DFT results

InGaS2, sheet
functional: DFT (PBEsol)
electron affinity: 4.30 eV

Bi1 Br4 I2 Sb1, 2D sheet
functional: DFT (PBEsol)
electron affinity: 4.08 eV